DFT results

r²SCAN+rVV10 run on Si0.5Ge0.5(100) slab with one Si-bound OH and one Ge-bound H per dimer, alternating between the two sides of the row, Cl atom (in Cl2HMoO2; bonded to Mo; accepting an H bond from O; one of 2 alike) of reacted MoO2Cl2 (split into Cl2MoO (on Ge and H) and O (on Ge and Si)), surface concentration Γ = 0.82 nm⁻² (remark: one random arrangement of the alloy; other products may be lower) finished: r(Cl-Mo) = 2.37 Å, length of the hydrogen bond accepted from oxygen, measured between H and the acceptor = 2.37 Å, Δz above the uppermost heavy atom of the adsorbate-free surface = 0.9 Å
r²SCAN+rVV10 run on hydroxylated α-Al2O3(0001), with 15.3 bridging OH per nm², Cl atom (in Cl4Mo; bonded to Mo; one of 4 alike) of the adsorbed product of the step O-H* + MoCl5 → O-MoCl4* + HCl, coverage 0.73 per nm² (remark: the product may have lower forms) finished: r(Cl-Mo) = 2.32 Å, Δz above the uppermost heavy atom of the adsorbate-free surface = 3.0 Å